* gaseous cyclohexene: ωB97M-V//ωB97X-D3(BJ) ΔE$_{relax}$ (cation, neutral geometry → cation geometry) -0.27 eV
* Si dangling-bond defect of the Si_2O≡Si type near the interface of Al$_{2}$O$_{3}$ on Si(001), top interface Al$_{2}$O$_{3}$/Si(001), no. 1, 0.6 Å on the Si side: TASK (remark: one site in one model; the same calculation in HSE06 failed its lab check) Hubbard U of the defect level, U_eff, with q = 0 as the middle charge state 0.03 eV